Simulation summary

monoclinic Mg<sub>2</sub>SnGeO<sub>6</sub> [#12], superlattice period 1 + 1; DFT-PBEsol; average volume per atom 10.0 Å³ per atom
tetragonal MgMnSe<sub>2</sub> [#123], superlattice period 3 + 3; HISS (remark: not the ground state); maximum site-projected spin moment 4.712 μB
Zr4CoRh [P4/nmm], 2 + 2 superlattice; DFT-PBEsol; DOS within ~0.4 eV of E<sub>F</sub> 0.964 states/eV per atom; electron spin polarization in an energy window around E<sub>F</sub> -4.68 %; maximum site-projected spin moment 0.483 μB
monoclinic CaBiSbO<sub>4</sub> [#8], superlattice period 1 + 1; DFT-PBEsol; average nearest-neighbor distance around Bi (CN = 3) 2.189 Å; average nearest-neighbor distance around Sb (CN = 3) 2.096 Å
PrNi2In [Pmma]; MS-PBEl; DOS within ~0.4 eV of E<sub>F</sub> 1.223 states/eV per atom; electron spin polarization in an energy window around E<sub>F</sub> 55.94 %; maximum site-projected spin moment 1.978 μB
orthorhombic Sr<sub>2</sub>LiCuP<sub>2</sub> [#25], superlattice period 1 + 1; PET-OMat-S (machine-learned potential); average volume per atom 21.8 Å³ per atom
rhombohedral Cd<sub>2</sub>Ga<sub>2</sub>O<sub>5</sub> [#160]; DFT-HSE06; calculated band gap E<sub>g</sub> 1.35 eV
rhombohedral Cd<sub>3</sub>MgSe<sub>2</sub>S<sub>2</sub> [#160], superlattice period 2 + 2; DFT-r2SCAN; average volume per atom 26.4 Å³ per atom
monoclinic SrCaPd<sub>2</sub>Ga [#3], superlattice period 2 + 2; DFT-r2SCAN; formation energy per atom -0.74 eV per atom
Cu2GeTeSe2 [Cmc21]; PET-OMat-S (machine-learned potential); average volume per atom 23.9 Å³ per atom
rhombohedral ZnHgAs<sub>2</sub>P<sub>2</sub> [#160], superlattice period 1 + 1; SCAN+rVV10 (remark: doubtful: it includes the strain energy of another functional's geometry); formation energy per atom 0.21 eV per atom
rhombohedral Zr<sub>2</sub>InN [#166]; DFT-r2SCAN; calculated density 7.388 g/cm3; average distance from each atom to its closest neighbor 2.488 Å; a-axis lattice constant 3.283 Å; average nearest-neighbor distance around Zr (CN = 3) 2.275 Å; vs experiment: Zr2InN (P63/mmc): density = 7.53 g/cm³ (theoretical density from lattice parameters)
tetragonal HfBi<sub>2</sub> [#129]; MS-B86bl; average volume per atom 26.7 Å³ per atom
Ag2ScInS4 [I-4], 1 + 1 superlattice; WC (remark: doubtful: it includes the strain energy of another functional's geometry); formation energy per atom -0.76 eV per atom
Ba2Ca2SeSTe2 [Pm], 1 + 1 superlattice; DFT-r2SCAN; average nearest-neighbor distance around Se (CN = 6) 3.162 Å; average nearest-neighbor distance around S (CN = 6) 3.124 Å
monoclinic In<sub>4</sub>HgSeTe<sub>2</sub> [#10]; PET-MAD-S 1.6 (machine-learned potential); average volume per atom 28.2 Å³ per atom
orthorhombic YSeS [#47], superlattice period 1 + 1; DFT-r2SCAN; direction-averaged hole mass m<sub>h</sub> (harmonic mean) 0.452 m0; median of the energy distribution of optical transitions 5.435 eV
hexagonal Zr<sub>2</sub>CuP<sub>2</sub> [#194]; DFT-PBEsol; calculated band gap E<sub>g</sub> 0.00 eV
wurtzite GaAs; DFT-r2SCAN; m<sub>e</sub>* 0.06 m0; vs experiment: GaAs (zincblende, F-43m): electron mass = 0.068 m_e
hexagonal SnZnTe<sub>2</sub> [#186]; DFT (LDA); average volume per atom 31.2 Å³ per atom
Ti3TlN [Pm-3m, No. 221]; DFT-r2SCAN; average volume per atom 14.8 Å³ per atom
orthorhombic MoIrCo<sub>2</sub> [#40]; DFT-r2SCAN; a-axis lattice constant 4.234 Å; unit-cell edge length b 9.178 Å; c lattice constant 5.224 Å; calculated density 13.29 g/cm3; average distance from each atom to its closest neighbor 2.546 Å; average nearest-neighbor distance around Mo (CN = 12) 2.625 Å
hexagonal TaMoC<sub>2</sub> [#187], superlattice period 2 + 2; MS-PBEl; DOS within ~0.4 eV of E<sub>F</sub> 0.469 states/eV per atom
Nb4Cr2IrRh [P4/mmm], 1 + 1 superlattice; DFT-r2SCAN; calculated density 10.45 g/cm3; average distance from each atom to its closest neighbor 2.680 Å; a-axis lattice constant 3.114 Å; c lattice constant 12.64 Å; average nearest-neighbor distance around Rh (CN = 14) 2.921 Å; average nearest-neighbor distance around Ir (CN = 14) 2.930 Å